{"compound": "ordered Cd0.5Zn0.5S", "system": "(110) film, approximately 10 Å in thickness, {21-30}-oriented in the parent hexagonal frame, selenium in place of the outermost sulfur", "method": "r2SCAN", "valence band maximum below the vacuum level [eV]": 5.9}
{"compound": "La3MnGa3Ge2", "space_group": "P-62m", "system": "(10-10) surface, 12.4 Å film", "method": "MACE-MPA-0 (machine-learned potential)", "remark": "not the ground state", "surface energy γ [J m-2]": 0.8}
{"compound": "Mn2ZnO6(11-20) surface", "space_group": "No. 162", "system": "film 9.6 angstroms in thickness", "method": "vdW-DF-cx", "work function φ [eV]": 6.4}
{"compound": "Hf2ZrNbS8", "space_group": "No. 156", "system": "chlorine incorporated on the sulfur sublattice (Cl_S) (site 1 of 8), 1/32 substitution", "method": "PBEsol+DMFT", "maximum dynamically screened moment of a d shell in the paramagnetic state [Bohr magnetons]": 0.293, "maximum instantaneous local moment of a d shell [Bohr magnetons]": 1.699}
{"compound": "AsP3", "space_group": "No. 8", "system": "sheet, 4-layer slab", "method": "MVS", "remark": "doubtful", "electron affinity (EA) [eV]": 5.2}
{"compound": "CaH4SeO6", "space_group": "C2/c", "system": "neutral O vacancy (next to 2 H), 24-atom cell, from the pure elements", "method": "r2SCAN", "E_f [eV]": 3.5}
{"compound": "Pb3Sn2SeTe4", "space_group": "No. 139", "method": "r2SCAN", "remark": "doubtful: the gap is so narrow that the bands may be inverted", "directionally averaged hole effective mass (harmonic mean) [m0]": 0.083}
{"compound": "NbFe4Pt5(101) surface", "space_group": "No. 123", "system": "film 10.8 angstroms in thickness", "method": "HSE06", "remark": "doubtful: it includes the strain energy of another functional's geometry", "surface energy γ [J m-2]": 2.0}
{"compound": "TaMoN", "space_group": "No. 129", "system": "antimony incorporated on the tantalum sublattice (Sb_Ta), 1/8 substitution", "method": "r²SCAN+SOC", "substitutional energy [eV]": 5.2}
{"compound": "YCu4Al2(101) surface", "space_group": "No. 139", "system": "film 7.9 angstroms in thickness", "method": "HSE06", "work function φ [eV]": 4.8}
{"compound": "Li4Si2SeS5", "space_group": "No. 8", "method": "LDA", "average volume per atom [Å^3/atom]": 19}
{"compound": "Cd3SSeTe", "space_group": "Imm2", "system": "(100) surface, 8.7 Å film", "method": "PBEsol", "surface energy γ [J m-2]": 0.3}
{"compound": "Mg10Zn3Ga3", "space_group": "No. 189", "system": "copper incorporated on the magnesium sublattice (Cu_Mg) (next to 3 Ga, 2 Mg and 3 Zn), 1/20 substitution", "method": "PET-OMat-S (machine-learned potential)", "substitutional energy [eV]": 0.0}
{"compound": "PdAu6Sn", "space_group": "No. 187", "system": "lead incorporated on the tin sublattice (Pb_Sn), 1/6 substitution", "method": "r²SCAN-L", "electronic density of states near the Fermi level (within about 0.4 eV) [states/eV per atom]": 0.320}
{"compound": "Sr3IrO6", "space_group": "P21/c", "system": "neutral O vacancy (site 1 of 3), 40-atom cell, from the pure elements", "method": "PBEsol", "remark": "not the ground state", "E_f [eV]": 2.9}
{"compound": "Sc2Ag3", "space_group": "No. 139", "system": "copper incorporated on the silver sublattice (Cu_Ag) (next to 9 Ag and 5 Sc), 1/15 substitution", "method": "vdW-DF-C09", "remark": "doubtful: it includes the strain energy of another functional's geometry", "substitutional energy [eV]": 0.3}